* amorphous phase of As₂Se₃, one H2O molecule, saddle point at a single cell's diffusion bottleneck, whose center is 2.07 Å from the closest atom of the guest-free glass, closest contact d(H–Se) = 2.15 Å: r2SCAN+rVV10 (remark: a learned potential made the glass; one of the path's saddles is unconfirmed, so the barrier may be too low; a lower path may be missing) molecular Bader charge -0.06 e, maximum bond length in the molecule 0.985 Å, maximum atomic displacement of the glass 0.98 Å, E_strain (glass) 0.60 eV